Computed values

Ta2Zr2Se7S (space group P-3m1), dopant pair: middle by LDA → density of states within about 0.4 eV of the Fermi energy 0.391 states/eV per atom
V7Ti (space group R-3m) by r2SCAN → density of states within about 0.4 eV of the Fermi energy 1.597 states/eV per atom
HfTiNbTe6 (space group Cm) by LDA → density of states within about 0.4 eV of the Fermi energy 0.566 states/eV per atom
W11NbTa4 (space group P-4m2), neutral tungsten vacancy (VW) (site 3 of 7), 32-atom supercell by HISS → density of states within about 0.4 eV of the Fermi energy 0.473 states/eV per atom
Ga4CoBa (space group Pmma), neutral antisite gallium on the cobalt sublattice (GaCo), 24-atom supercell by PBEsol → density of states within about 0.4 eV of the Fermi energy 0.366 states/eV per atom
VHfS4 (space group P-3m1), lutetium-on-hafnium substitution (Lu_Hf), sublattice concentration 1/6 by r2SCAN → density of states within about 0.4 eV of the Fermi energy 0.455 states/eV per atom, electron spin polarization in an energy window around E_F 72.11 %, net μ_spin per cell 6.141 Bohr magnetons, largest local spin magnetic moment μ_spin 1.271 Bohr magnetons
AgCoRuNb (space group Pmmm), platinum-on-ruthenium substitution (PtRu), 25% Pt doping by MS1 → density of states within about 0.4 eV of the Fermi energy 0.614 states/eV per atom, electron spin polarization in an energy window around E_F 8.18 %, net μ_spin per cell 4.958 Bohr magnetons, largest local spin magnetic moment μ_spin 1.506 Bohr magnetons
MoWTi2Te8 (space group P-6m2), tantalum-on-tungsten substitution (TaW), sublattice concentration 1/4 by rVV10 → density of states within about 0.4 eV of the Fermi energy 0.512 states/eV per atom
CuAg4 (space group P4/mmm), magnesium-on-silver substitution (MgAg) (site 5 of 5), 6.25% Mg doping by HISS (remark: doubtful: differences from other cells or methods may come from unequal k-meshes, smearings or other settings) → density of states within about 0.4 eV of the Fermi energy 0.224 states/eV per atom
Zr3GeN (space group Cmcm), oxygen-on-nitrogen substitution (ON), sublattice concentration 1/6 by LDA → density of states within about 0.4 eV of the Fermi energy 0.472 states/eV per atom
Co8Ga (space group I4/mmm), Zn substituting for Co (next to 11 Co and 1 Ga), 4.17% Zn by r2SCAN → density of states within about 0.4 eV of the Fermi energy 0.734 states/eV per atom, electron spin polarization in an energy window around E_F -63.34 %, net μ_spin per cell 39.49 Bohr magnetons, largest local spin magnetic moment μ_spin 1.806 Bohr magnetons
MoWGe2Si2 (space group Amm2) by PBEsol → density of states within about 0.4 eV of the Fermi energy 0.190 states/eV per atom, mixing enthalpy with respect to Fmm2 WGeSi and Fmm2 MoGeSi -1.749 meV/atom
Al2Cu4TiSc (space group P4/mmm), neutral copper vacancy (VCu), 32-atom supercell by HSEsol → density of states within about 0.4 eV of the Fermi energy 0.262 states/eV per atom
Ga3In4Sr (space group P4/mmm), neutral strontium vacancy (VSr), 32-atom supercell by HSE06 → density of states within about 0.4 eV of the Fermi energy 0.287 states/eV per atom
SnSi4CGe4 (space group I-4m2), neutral silicon vacancy (VSi) (next to 4 Ge), 50-atom supercell by BLYP → density of states within about 0.4 eV of the Fermi energy 0.141 states/eV per atom
Mo3Nb2Ta (space group Cmmm), manganese-on-molybdenum substitution (MnMo) (next to 4 Mo and 4 Nb), sublattice concentration 1/12 by r2SCAN → density of states within about 0.4 eV of the Fermi energy 0.716 states/eV per atom